Calculated properties

Task: estimate the transition-state theory on PBEsol result for a single Rh adatom on Rh(111) with 25% of the surface-layer atoms replaced by Ni (remark: not checked against measurements; functionals disagree on its spin; the added element's arrangement is assumed).
Answer: hopping rate per path in the easiest direction at 25 °C 1.1e+08 s⁻¹, hopping rate per path in the easiest direction at 100 °C 8.1e+08 s⁻¹, hopping rate per path in the easiest direction at 250 °C 8.3e+09 s⁻¹ and hopping rate per path in the easiest direction at 400 °C 3e+10 s⁻¹